DFT results

K$_2$PtC$_2$ (space group P$\bar{3}$m1, #164) (+4.5% (11$\bar{2}$0) biaxial strain) was studied in PET-OMat-S (machine-learned potential), where its strain energy E$_s$ equals 50.23 meV per atom and its average in-plane stress (σ$_{xx}$ + σ$_{yy}$)/2 (tensile > 0) equals 6.500 GPa.
Within PET-OMat-S (machine-learned potential), WMoN2 (space group P-3m1) (+2% biaxial strain in the (0001) plane, other dimensions held) is found to have a strain energy E$_s$ of 18.95 meV per atom and an average in-plane stress (σ$_{xx}$ + σ$_{yy}$)/2 (tensile > 0) of 14.21 GPa.
In4NAs3 (space group R3m) (+2.4% biaxial strain in the (10-10) plane) was studied in PET-OMAD-S (machine-learned potential), where its strain energy E$_s$ equals 8.853 meV per atom and its average in-plane stress (σ$_{xx}$ + σ$_{yy}$)/2 (tensile > 0) equals 2.355 GPa.
Ti3TaSi4 (space group Pmmm) (-2.4% uniaxial strain along [001]) was studied in MACE-MPA-0 (machine-learned potential), where its strain energy E$_s$ equals 3.179 meV per atom and its uniaxial stress σ (positive in tension) equals -2.717 GPa.
Within GGA-PBEsol, hexagonal-diamond Ge (uniaxially strained by -1% along [11$\bar{2}$0]) is found to have a strain energy E$_s$ of 0.915 meV per atom and a uniaxial stress σ (positive in tension) of -1.314 GPa.
Within GGA-PBEsol, YLuAl2O6 (space group P-3m1, no. 164) (-3.6% biaxial strain in the (0001) plane) is found to have a strain energy E$_s$ of 26.22 meV per atom and an average in-plane stress (σ$_{xx}$ + σ$_{yy}$)/2 (tensile > 0) of -10.71 GPa.
Within SevenNet-l3i5 (machine-learned potential), SnGeSi$_4$O$_{12}$ (space group C2, #5) ((001) biaxial strain, ε$_∥$ = -2.4%, ε$_⊥$ = 0) is found to have a strain energy E$_s$ of 3.927 meV per atom and an average in-plane stress (σ$_{xx}$ + σ$_{yy}$)/2 (tensile > 0) of -1.948 GPa.
Within PET-OMat-S (machine-learned potential), SrSi$_6$N$_8$ (space group Imm2, #44) (-4.5% strain along [001], no Poisson relaxation) is found to have a strain energy E$_s$ of 27.36 meV per atom and a uniaxial stress σ (positive in tension) of -16.42 GPa.
A nanosheet of TaMoS$_4$ (uniaxial strain of +0.5% in the sheet plane, transverse to the shortest primitive vector) was studied in PET-OMAD-S (machine-learned potential), where its strain energy E$_s$ equals 0.214 meV per atom and its in-plane uniaxial stress (+ tensile, − compressive) equals 0.456 N/m.
InGa$_5$As$_5$Sb (space group P3m1, #156) (+1.2% (0001) biaxial strain) was studied in GFN1-xTB (tight binding), where its strain energy E$_s$ equals 2.642 meV per atom and its average in-plane stress (σ$_{xx}$ + σ$_{yy}$)/2 (tensile > 0) equals 1.374 GPa.
Within PET-MAD-S 1.6 (machine-learned potential), a nanosheet of Sc$_2$SeTe$_2$ (uniaxial strain of +2% in the sheet plane, transverse to the shortest primitive vector) is found to have a strain energy E$_s$ of 2.509 meV per atom and an in-plane uniaxial stress (+ tensile, − compressive) of 1.385 N/m.
Si$_3$Sn (space group P$\bar{4}$m2, #115) ((001) biaxial strain, ε$_∥$ = +1.6%, ε$_⊥$ = 0) was studied in GFN1-xTB (tight binding), where its strain energy E$_s$ equals 6.229 meV per atom and its average in-plane stress (σ$_{xx}$ + σ$_{yy}$)/2 (tensile > 0) equals 2.498 GPa.
SnGe$_3$SSe$_3$ (space group Pm, #6) (uniaxially strained by +2.4% along [010]) was studied in rev-vdW-DF2, where its strain energy E$_s$ equals 2.138 meV per atom and its uniaxial stress σ (positive in tension) equals 1.177 GPa.
Cd$_3$SeTe$_2$ (space group P3m1, #156) (uniaxially strained by -2.4% along [0001]) was studied in bond-order (force field), where its strain energy E$_s$ equals 2.890 meV per atom and its uniaxial stress σ (positive in tension) equals -1.098 GPa.
Within PET-OMAD-S (machine-learned potential), Cu$_3$PS$_4$ (space group Pm, #6) (-1.6% (001) biaxial strain) is found to have a strain energy E$_s$ of 3.834 meV per atom and an average in-plane stress (σ$_{xx}$ + σ$_{yy}$)/2 (tensile > 0) of -2.283 GPa.
TaNbP$_2$ (space group Imm2, #44) (+2% (100) biaxial strain) was studied in GGA-PBEsol, where its strain energy E$_s$ equals 12.49 meV per atom and its average in-plane stress (σ$_{xx}$ + σ$_{yy}$)/2 (tensile > 0) equals 6.278 GPa.
SiO$_2$ (space group Pna2$_1$, #33) (+3.6% strain along [001], no Poisson relaxation) was studied in GGA-PBEsol, where its strain energy E$_s$ equals 3.220 meV per atom and its uniaxial stress σ (positive in tension) equals 2.163 GPa.
A sheet of SnMgO2 (+2% biaxial strain in its plane) was studied in PET-MAD-S 1.6 (machine-learned potential), where its strain energy E$_s$ equals 3.837 meV per atom and its mean normal membrane stress (tension positive) equals 2.140 N/m.
Within GGA-PBE, ZnSiO$_3$ (space group C2/m, #12) (+3% strain along [010], no Poisson relaxation) is found to have a strain energy E$_s$ of 8.453 meV per atom and a uniaxial stress σ (positive in tension) of 8.863 GPa.
Within MACE-MPA-0 (machine-learned potential), ScAlN$_2$ (space group R$\bar{3}$m, #166) (+1.2% (10$\bar{1}$0) biaxial strain) is found to have a strain energy E$_s$ of 3.929 meV per atom and an average in-plane stress (σ$_{xx}$ + σ$_{yy}$)/2 (tensile > 0) of 5.139 GPa.
Ga3AlO6 (space group Cm) (+0.8% uniaxial strain along [010]) was studied in GFN1-xTB (tight binding), where its strain energy E$_s$ equals 0.381 meV per atom and its uniaxial stress σ (positive in tension) equals 1.368 GPa.
Within GFN1-xTB (tight binding), GeSi$_2$N$_4$ (space group Imma, #74) ((001) biaxial strain, ε$_∥$ = +1.6%, ε$_⊥$ = 0) is found to have a strain energy E$_s$ of 7.441 meV per atom and an average in-plane stress (σ$_{xx}$ + σ$_{yy}$)/2 (tensile > 0) of 7.589 GPa.
stannite Cu$_2$CdSnSe$_4$ (space group I$\bar{4}$2m, #121) (-0.8% (001) biaxial strain) was studied in r²SCAN, where its strain energy E$_s$ equals 0.616 meV per atom and its average in-plane stress (σ$_{xx}$ + σ$_{yy}$)/2 (tensile > 0) equals -0.511 GPa.
Within MACE-MPA-0 (machine-learned potential), La$_2$FeAlO$_6$ (space group R$\bar{3}$, #148) (-0.5% (0001) biaxial strain) is found to have a strain energy E$_s$ of 0.636 meV per atom and an average in-plane stress (σ$_{xx}$ + σ$_{yy}$)/2 (tensile > 0) of -1.737 GPa.